First-principles data

Formula	Space group	Case	lab value	Theory	Remark	Result
MoP	No. 187	-3% strain applied along the [11-20] axis	-	PBEsol	-	electronic density of states near the Fermi level (within about 0.2 eV) 0.367 states/eV per atom; avg. Fermi velocity v<sub>F</sub> 6.517 10⁵ m/s; elastic strain energy 12.15 meV/atom; uniaxial tensile stress (negative in compression) -9.489 GPa
InAlNSb	No. 160	-	-	MACE-MPA-0 (machine-learned potential)	-	V/N 22 Å^3/atom
Mo4SSe7	Cm	at 2 GPa	-	PBE+D3(BJ)	-	V/N 19 Å^3/atom
Li6CSe	P-6m2	-	-	PBEsol	-	formation energy -0.2 eV per atom
TaAl	No. 187	-	-	PBEsol	-	density ρ 10.23 g cm⁻³; ⟨d<sub>NN</sub>⟩ 2.848 Å; a-axis length 2.910 Å; lattice parameter c 4.600 Å; average nearest-neighbor distance at the 12-coordinate Ta site 2.879 Å
PbBi<sub>6</sub>Te<sub>10</sub>	No. 166	-2.25% biaxial strain parallel to (0001)	-	PBE+D3(BJ)	-	calculated bandgap 0.4 eV
ordered InTe<sub>0.5</sub>Se<sub>0.5</sub>	No. 160	-	-	PBE+D3(BJ)	doubtful: the gap is so narrow that the bands may be crossed or inverted	calculated smallest direct gap 0.048 eV
In<sub>5</sub>AlN<sub>6</sub>	No. 8	+0.75% strain applied along the [100] axis	-	PBEsol	-	elastic strain energy 0.381 meV/atom; uniaxial tensile stress (negative in compression) 1.230 GPa
Mg2Sn3S4Se	Imm2	-	-	PBEsol	-	density ρ 4.615 g cm⁻³; ⟨d<sub>NN</sub>⟩ 2.701 Å; a-axis length 3.896 Å; cell parameter along the b axis 5.668 Å; lattice parameter c 19.94 Å; average nearest-neighbor distance at the 6-coordinate Sn site 2.863 Å
ordered In<sub>0.75</sub>Ga<sub>0.25</sub>Se	-	sheet, +1% equibiaxial in-plane strain	-	PBEsol	-	electron affinity χ 4.4 eV
ordered Hf<sub>0.25</sub>Zr<sub>0.5</sub>Ti<sub>0.25</sub>Si	No. 6	+1% biaxial strain parallel to (001)	-	PBE	-	distance from Ti to its farthest first-shell neighbor 2.848 Å; (001) out-of-plane strain -0.818 %
MgZn5O6	C222	+3% uniaxial strain along [001]	-	PBEsol	-	V/N 12 Å^3/atom
Mn<sub>9</sub>CrV<sub>2</sub>O<sub>16</sub>	No. 12	-	-	PBE+U	-	V/N 12 Å^3/atom
rutile TiO<sub>2</sub>	No. 136	+3.6% biaxial strain parallel to (001)	-	LDA	-	elastic strain energy 29.88 meV/atom; direction-averaged in-plane stress σ<sub>ip</sub> (positive for tension) 12.48 GPa
LaPd<sub>2</sub>Ge<sub>2</sub>	No. 139	external pressure of 4 GPa	LaPd2Ge2 (CeAl2Ga2 type, I4/mmm) at ambient pressure: a = 4.338, c = 10.063 Å	PBE	-	a-axis length 4.352 Å; lattice parameter c 10.10 Å; density ρ 8.626 g cm⁻³; ⟨d<sub>NN</sub>⟩ 2.668 Å; shortest La–neighbor distance in the first coordination shell 3.318 Å; distance from La to its farthest first-shell neighbor 3.334 Å
Ag<sub>4</sub>CuAl<sub>5</sub>	No. 187	-	-	AM05	-	electronic density of states near the Fermi level (within about 0.2 eV) 0.255 states/eV per atom
ordered Sn<sub>0.0625</sub>Ge<sub>0.5625</sub>Si<sub>0.375</sub>	No. 156	-0.5% strain applied along the [0001] axis	-	PBE	-	elastic strain energy 0.292 meV/atom; uniaxial tensile stress (negative in compression) -0.759 GPa
Ga3P2N	Cmc21	+1.6% uniaxial strain along [001]	-	PBEsol	-	a-axis length 10.83 Å; cell parameter along the b axis 6.217 Å; lattice parameter c 6.000 Å; density ρ 4.687 g cm⁻³; ⟨d<sub>NN</sub>⟩ 2.100 Å; shortest Ga–neighbor distance in the first coordination shell 1.969 Å
SnS<sub>2</sub>	-	sheet	-	HSE06@PBE	-	calculated bandgap 2.4 eV
hexagonal diamond Si	P63/mmc	+1% biaxial strain in the (10-10) plane	unstrained Si (phase not stated): electron mass 0.19 m_e (lowest value of the anisotropic mass)	SCC-DFTB (tight binding)	-	CBM effective mass 0.09 m0
Pt<sub>2</sub>CoNi<sub>2</sub>Al<sub>5</sub>	No. 12	-1.6% strain applied along the [010] axis	-	PET-OMat-S (machine-learned potential)	-	elastic strain energy 1.290 meV/atom; uniaxial tensile stress (negative in compression) -1.949 GPa
Zn<sub>6</sub>SSe<sub>5</sub>	No. 156	-	-	Stillinger-Weber (force field)	-	B<sub>0</sub> 69 GPa
IrCo<sub>5</sub>	No. 12	+1.5% strain applied along the [100] axis	-	PBEsol	-	a-axis length 8.416 Å; cell parameter along the b axis 2.534 Å; lattice parameter c 6.946 Å; density ρ 12.04 g cm⁻³; ⟨d<sub>NN</sub>⟩ 2.443 Å; shortest Ir–neighbor distance in the first coordination shell 2.534 Å
WTiO<sub>4</sub>	No. 119	[100]–[001] shear strain: +1.2%	-	PBE	-	electronic density of states near the Fermi level (within about 0.2 eV) 0.334 states/eV per atom; elastic strain energy 0.299 meV/atom; τ<sub>shear</sub> 0.717 GPa
Ti<sub>2</sub>SiN	No. 166	+2.25% biaxial strain parallel to (11-20)	-	LDA	-	electronic density of states near the Fermi level (within about 0.2 eV) 0.649 states/eV per atom; avg. Fermi velocity v<sub>F</sub> 3.966 10⁵ m/s
K<sub>4</sub>PbP<sub>2</sub>	No. 166	-	-	PBEsol	-	B<sub>0</sub> 16 GPa
MnFe<sub>3</sub>	No. 12	external pressure of 2 GPa	-	MEAM (force field)	-	V/N 12 Å^3/atom
Fe4Co5Ni	P4/mmm	-1.5% uniaxial strain along [100]	-	r²SCAN	-	V/N 11 Å^3/atom
B<sub>3</sub>SbP<sub>2</sub>	No. 9	-	-	PBE	-	CBM effective mass 0.30 m0
CrTiCN	No. 160	+2% biaxial strain parallel to (0001)	-	revTPSS	not the ground state	V/N 10 Å^3/atom
TiAl	P-6m2	-3% biaxial strain in the (0001) plane	-	MACE-MPA-0 (machine-learned potential)	-	elastic strain energy 20.30 meV/atom; direction-averaged in-plane stress σ<sub>ip</sub> (positive for tension) -7.091 GPa
HfO<sub>2</sub>	No. 12	-1.6% biaxial strain parallel to (100)	-	PBE	-	elastic strain energy 6.607 meV/atom; direction-averaged in-plane stress σ<sub>ip</sub> (positive for tension) -4.366 GPa